DFT results

## C in Fd-3m, vacant C site at the Shockley partial with a 90° angle between line and Burgers vector, Burgers vector 1/6⟨112⟩, line along ⟨110⟩, glide plane (111), core structure: glide set, with the double-period reconstruction, one defect per 10.1 Å of line
DFT (r2SCAN) results
core-centre distance of the minimum-energy site, charge 0: 0.8 angstrom
Voronoi excess volume, before segregation, of its most favourable core site at charge 0: 3.4 %